amorphous In-Ga-Zn oxide (In:Ga:Zn = 1:3:6), H atom (neighbours Ga at 1.62 Å (which has 3 O), Zn at 1.72 Å (3 O); nearest O at 2.64 and 2.65 Å) at an O vacancy holding two H (charge +2; as one H on metal and a hydroxyl; the missing O was bonded to 1 Ga and 3 Zn; nearest metals Ga at 1.6 Å, Zn at 2.1 Å, Zn at 2.1 Å, Zn at 2.6 Å and In at 3.4 Å)
functional: LAK on r2SCAN geometries
remark: such values missed their lab check, which had only other elements; a learned potential made the glass
quadrupole coupling C_Q of ²H: 0.073 MHz
field-gradient asymmetry η: 0.37

rutile germanium dioxide (#136), (V_Ge–Si_Ge) defect complex, charge -3, spin 1/2, about C1 symmetry, nucleus: Ge with 6 O at 1.74 to 1.95 Å, 1.93 Å from the atom with the most spin
functional: DD-PBE0 on HSE06 geometries
remark: the isotropic part lacks core polarization
isotropic ⁷³Ge hyperfine coupling a: 9.14 MHz
axial ⁷³Ge hyperfine coupling b (A∥ = a + 2b): 0.26 MHz

alpha-gallium nitride, (N_i–Ge_Ga) defect complex, in its lowest form at each charge
functional: DFT-r2SCAN
remark: not checked against measurements
lowest principal value of the elastic dipole (positive if it expands the crystal) (charge 0): 9.0 eV
middle principal value of the elastic dipole (positive if it expands the crystal) (charge 0): 10.8 eV
highest principal value of the elastic dipole (positive if it expands the crystal) (charge 0): 21.5 eV

m-hafnium oxide, (Zr_Hf–La_Hf) defect complex, net spin 3 μB at charge +2 and 2 μB at charge +1
functional: HISS
remark: such values missed their lab check
effective phonon energy (charge +2, along the +2/+1 configuration coordinate): 26 meV
relaxation energy (charge +1, from the geometry of charge +2): 1.48 eV
Huang Rhys factor (charge +1, from the geometry of charge +2): 46
effective phonon energy (charge +1, along the +2/+1 configuration coordinate): 28 meV
emission width at 0 K (electron capture at charge +2): 0.55 eV

ZrB2 (zirconium diboride) (#191), AlB2-type structure, in tension along [0001], other stresses relaxed
functional: DFT-r2SCAN
volume change (at 15% tensile strain): 10.1 %
volume change (at 17.5% tensile strain): 11.9 %
volume change (at 20% tensile strain): 13.7 %
volume change (at 22.5% tensile strain): 15.7 %
volume change (at 25% tensile strain): 17.7 %
volume change (at 27.5% tensile strain): 19.5 %

N_O point defect close to the interface of amorphous Al2O3 on amorphous InGa3Zn2O8, 6.3 Å into the amorphous InGa3Zn2O8 from interface 1, at a site bonded to 1 Ga + 2 In + 1 Zn
functional: TASK
remark: one site in one model; includes a wider rearrangement of the stack; not converged with the cell's size; an unsure charge correction; the same calculation in HSE06 missed its lab check
transition level above valence band of amorphous InGa3Zn2O8 (+5/+3): 1.35 eV
transition level above valence band of amorphous InGa3Zn2O8 (+3/-1): 1.39 eV

O interstitial near the Al2O3/GaN(0001) interface, 3.2 Å into the GaN from interface 1, the Ga face, (0001), of GaN against Al2O3, bonded to 4 Ga at charge +2, bonded to 2 Ga + 1 N at charge 0
functional: HISS
remark: one site in one model; includes a wider rearrangement of the stack; the defect moves or rebonds away from this site; the same calculation in HSE06 missed its lab check
effective correlation energy U (charge +1): -0.19 eV

O interstitial near the amorphous HfO2/amorphous Al2O3 interface, 1.5 Å into the amorphous Al2O3 from interface 1, bonded to 2 O at charge +2, bonded to 2 Al + 1 Hf at charge -2
functional: DFT-HSE06
remark: one site in one model; a metastable level; the glass itself may hold the carrier; this method missed its lab check
transition level above valence band of amorphous Al2O3 (+1/0): 0.16 eV
transition level below conduction band of amorphous Al2O3 (+1/0): 5.28 eV

bare tetragonal SrTiO3(001), TiO2-ended, ordered monolayer of the carboxylic acid C19H38O2 (R-COOH → RCOO* + H*, R = octadecyl, H* on a surface anion), 3.3 molecules per nm², 1 per cell
functional: optB88-vdW on rev-vdW-DF2 geometries
remark: not checked against measurements
reaction energy per molecule (from the uncoated surface and the gas, negative if favourable): -4.37 eV

bixbyite dysprosium oxide, As_O
functional: DFT-r2SCAN
distance from the As atom to its nearest neighbour, O (charge +7): 1.74 Å
displacement of the As atom from the lattice site (charge +7): 2.26 Å

Sn_Ru defect 2.3 Å below the Ru(10-11) surface
functional: r2SCAN+rVV10 on rescaled rev-vdW-DF2 geometries
remark: the same calculation in rev-vdW-DF2 missed its lab check on pure metals
substitution energy (Sn taken from solid α-Sn, Ru returned to solid Ru): 0.93 eV
segregation energy (from the like site 4.4 Å deep, negative if this site is favored): 0.25 eV

alpha-alumina (#167), (La_Al–Ga_Al) defect complex, charge +1, spin 1/2, about C1 symmetry, nucleus: Al with 6 O at 1.83 to 1.95 Å, 1.92 Å from the atom with the most spin
functional: r2SCAN on HSE06 geometries
remark: the isotropic part lacks core polarization
isotropic ²⁷Al hyperfine coupling a: -12.0 MHz
axial ²⁷Al hyperfine coupling b (A∥ = a + 2b): 1.71 MHz